{"formula": "S substituting for Co at the Σ9 (221)[1-10] symmetric tilt grain boundary in fluorite CoSi2", "case": "one solute atom per 1.27 nm²", "xc": "DFT (r2SCAN)", "remark": "not checked against measurements", "solute segregation energy to the energetically preferred site from a substitutional site in bulk CoSi2 (negative if bound) [eV]": 0.02}